First-principles data

r2SCAN run on Ag12RhWO8(PO4)2 (F23) finished: largest site-resolved magnetic moment = 0.20 μ_B, magnetisation μ0M = 0.01 T
r2SCAN run on Sr3SnSeS3 (Cm) finished: formation energy per atom = -1.95 eV atom⁻¹
r2SCAN run on MgBeF4 (Cmcm), (112) surface finished: E_ads of CO (r2SCAN) = -0.34 eV
r2SCAN run on Pd8Be intermetallic (Fm-3m) finished: volume = 14.5 Å³ per atom
r²SCAN (on a learned potential's structures, which DFT didn't relax again where its forces were small, with any size correction from that potential's own relaxations) run on InPaO4 (C2/c), ion: O, by: vacancy, directions: 3 (remark: here with no correction for the supercell's size) finished: oxygen vacancy migration energy for three-dimensional diffusion = 0.58 eV
r2SCAN run on Zr4Fe6RuAl (P-3m1) finished: magnetization M = 0.00 Bohr magnetons per atom
r2SCAN run on Hf2ON2 (P1) finished: volume = 12.7 Å³ per atom
revTPSS run on nickel gallium silicide Ni2Ga2Si (P3m1) finished: density = 7.28 g/cm^3, electronic DOS g(EF) = 0.23 per eV per atom
r2SCAN run on Pt2Hf8N7 (R-3m) finished: magnetization M = 0.00 Bohr magnetons per atom
r²SCAN+U, scaled to measurement run on Mg10Hg2B18O39 (P3m1) finished: r²SCAN+U emission energy Eem of Mn²⁺ = 2.34 eV
r2SCAN run on lanthanum copper antimonide LaCuSb2 (I4/mmm), (112) surface plane (remark: perhaps lowered by a distortion) finished: surface energy σ = 0.77 J/m^2
the filling of voids (r²SCAN) run on RhVO4 (Cmcm), element: Li finished: lithium uptake in atoms per formula unit = 1
r2SCAN run on Bi2InTaO7 (Imma), (011) surface (remark: perhaps lowered by a distortion) finished: surface energy σ = 0.78 J/m^2
r2SCAN run on V3Ni10Zn intermetallic (C2/m), (111) surface plane, treated as non-magnetic finished: surface energy σ = 2.44 J/m^2
RPBE run on L12 Ni3Ge(111) slab (Pm-3m) finished: RPBE-calculated hydrogen adsorption energy ΔE_H* = -0.77 eV, RPBE-calculated sulfur adsorption energy ΔE_S* = -1.49 eV, hydrogen adsorption energy minus sulfur adsorption energy calculated with the RPBE functional = 0.72 eV
r2SCAN run on Nb4MoGe5Sb5 (P4/n) finished: magnetization M = 0.00 Bohr magnetons per atom
r²SCAN+rVV10 run on CoRhAl2 intermetallic (Fm-3m) finished: largest site-resolved magnetic moment = 0.91 μ_B, magnetisation μ0M = 0.00 T, magnitude of the spin polarisation P at the Fermi energy = 0.00 %, energy advantage of parallel spin alignment over the best alternative arrangement = -63.7 meV per magnetic atom
r²SCAN+rVV10 run on niobium molybdenum oxide NbMo3O8 (P1) finished: magnetization M = 0.00 Bohr magnetons per atom
r²SCAN+rVV10 run on ZnAl6As4S4 (I-4m2) finished: volume = 22.1 Å³ per atom
HSE06 run on Cs5Rb10Cu15SbO4(AsO4)9 (Cm) finished: bandgap calculated with spin–orbit coupling (SOC) = 1.41 eV
r2SCAN run on lithium lutetium telluride LiLuTe2 (P-3m1) finished: volume = 27.8 Å³ per atom
r²SCAN0 run on calcium palladium oxide Ca15PdO16 (P4_2/mmc) finished: volume = 12.5 Å³ per atom
PBEsol run on HfCu6Ga4Al2 (Immm) finished: density = 8.35 g/cm^3, electronic DOS g(EF) = 0.28 per eV per atom
r2SCAN run on zirconium oxide Zr5O4 (I4/m) finished: density = 7.23 g/cm^3, energy above the convex hull of competing phases = 235 meV per atom, E_coh per atom = 6.79 eV atom⁻¹, electronic DOS g(EF) = 0.40 per eV per atom
r2SCAN run on FeCo2Si3 (P212121), (101) surface finished: surface energy σ = 2.08 J/m^2
r2SCAN run on beryllium aluminum fluoride BeAlF5 (P4/n), (201) surface plane finished: surface energy σ = 0.78 J/m^2
HSE06 run on Cd4Ta3SbO14 (R-3m) finished: formation energy per atom = -2.09 eV atom⁻¹
r2SCAN run on Nb6Tc7Al intermetallic (R-3) finished: shear modulus μ = 114 GPa, modulus of elasticity in tension = 296 GPa
r2SCAN run on scandium aluminum oxide Sc3Al5O12 (Ia-3d) finished: calculated bandgap = 4.53 eV
r2SCAN run on HfCoCuSn intermetallic (F-43m), (111) surface plane finished: surface energy σ = 1.56 J/m^2
r2SCAN run on TlSe-type TlInTe2 finished: formation energy per atom = -0.49 eV atom⁻¹
HSE06 run on Gd2Ge2O7 (Fd-3m) finished: calculated bandgap = 4.70 eV